compound	symmetry	method	result
Au<sub>3</sub>Pd<sub>2</sub>	Cmcm	r2SCAN meta-GGA	Pd 4d orbital occupancy per atom 9.4; Pd 4d-band center vs. E<sub>F</sub> (occupied states) -2.05 eV; Au 5d orbital occupancy per atom 9.7; Au 5d-band center vs. E<sub>F</sub> (occupied states) -3.97 eV
SrFrAsO<sub>4</sub>	P2<sub>1</sub>/m	r2SCAN meta-GGA	hole effective mass along the b axis 6.8 mₑ; effective mass of holes at 7° to the a-axis 13 mₑ
CrC<sub>3</sub>N<sub>3</sub>H<sub>6</sub>S<sub>6</sub>	R-3	r2SCAN+rVV10 shifted to the HSE06 gap	direct absorption edge (α = 1 μm⁻¹) 3.55 eV; computed E<sub>onset</sub> − E<sub>g</sub> 0.04 eV; direct absorption edge (α = 10 μm⁻¹) 3.84 eV; 589 nm absorption coefficient due to k-conserving transitions 0.00 per μm; ideal solar conversion efficiency of a 0.5 micron thick PV cell without phonon-assisted absorption 1.1 %
BaAg2In5	Immm	r2SCAN meta-GGA	C11 72.8 GPa; C12 35.9 GPa; C13 29.4 GPa; C22 102 GPa; C23 35.8 GPa; C33 80.5 GPa
RuMgF<sub>6</sub>	P-31c	r2SCAN meta-GGA	electron DOS effective mass 12 mₑ; effective DOS N<sub>c</sub> (T = 300 K) 1e+21 per cm³; E(next same-spin CB) − E(lowest CB) 0.02 eV; effective mass (holes) 23 mₑ; m<sub>dh</sub>* 22 mₑ; valence band effective density of states N<sub>v</sub> at 300 K 2.6e+21 per cm³
CeNa<sub>3</sub>F<sub>8</sub>	Pm-3m	r2SCAN meta-GGA	μ_Ce -0.04 μ_B; μ_F 0.13 μ_B
Sr2Pd4ZnSb3	P-4m2	r2SCAN meta-GGA	Sb 5p orbital occupancy per atom 3.9; Sb 5p-band center vs. E<sub>F</sub> (occupied states) -3.24 eV
Gd3BiRh4O14	R-3m	r2SCAN meta-GGA	DOS(E<sub>F</sub>) (with SOC) 0.20 per eV per atom